We ran transition-state theory on rev-vdW-DF2//r2SCAN+rVV10 on the reaction SiH3Cl(g) → SiH2Cl* + H* (dissociative adsorption) at facing atoms of two dimer rows (bare Si and bare Si) on clean Si(001)-2×1 (2.36 nm² cell) (remark: r2SCAN+rVV10 missed its lab check on barriers) and found that its lg(k/s⁻¹) for passage over the barrier from the adsorbed state at 400 °C is 10.4 and its lg(k/s⁻¹) for passage over the barrier from the adsorbed state at 600 °C is 10.6.
When N on O's site next to interstitial H in rutile SnO2 in P42/mnm (charge 0, Cs symmetry) is calculated with PBEsol at r2SCAN's lattice, the d(H–N) at the defect is 1.040 Å and the H...O separation between the hydrogen of the defect and the closest acceptor it points towards is 2.058 Å.
When gaseous Cu(CO) (name: carbonylcopper) is calculated with binary-encounter-Bethe (BEB) theory on G0W0 levels//ωB97X-D3(BJ) (remark: not checked against measurements), the maximum total electron-impact ionization cross section is 7.56 Å² and the electron energy E_max at peak ionization cross section is 93 eV.
We ran PBEsol on the band of the bend of CH bonded to two C and Ru (mixed with the C-C stretch of CH bonded to two C and Ru; the 2nd highest in wavenumber of 3 such; 3 modes per cell) at the reacting site before the step O-H* + O-Ru(EtCp)* → (O)2Ru* + EtCpH (earlier: Ru(EtCp)(dmpd) binds at O-H and loses dmpd as Hdmpd; dmpd = 2,4-dimethylpentadienyl) on a-SiO2 (4.1 OH/nm²) (lateral cell size 1.5 nm²) (remark: not checked against measurements; one small patch, and a learned potential made the glass; rough, from few k-points) and found that its infrared intensity per cell, sum of the two in-plane polarizations is 26 km/mol.
We ran PBEsol on HSE06 geometries on Cr_Al in w-aluminium nitride (charge -2, spin 5/2, about C3v symmetry, nucleus: Cr with 4 N at 2.13 to 2.15 Å, part of the defect and with the most spin) and found that its Voronoi spin population of the atom is 3.999 electrons.
We ran r2SCAN+rVV10 on tert-butylacetylene dicobalt hexacarbonyl on bare Cu(111) (molecular adsorption, coverage 0.67 nm⁻²) (remark: partly dissociated, with a bond stretched by over 18%) and found that its slab deformation energy is 0.23 eV.
We ran HSE06 (partly with r2SCAN force constants) + T-matrix on Pt on Mg's site in MgO in Fm-3m (charge +2) (remark: not checked against measurements; the defect's scattering is probably a little low; a charged defect's resonance can depend on the cell's size) and found that its lowest resonant phonon-scattering frequency, sharp or broad, from the scattering phase shifts is 4.6 THz.
When rhombohedrally stacked bilayer WSi2N4 (AbBcBbA–BcCaCcB) (compressed along the stacking direction at 4 GPa, stacking written bottom first, anions in caps) is calculated with LDA (remark: not checked against measurements), the VBM relative to the vacuum level above is -4.946 eV and the CB edge position vs. top vacuum level is -3.247 eV.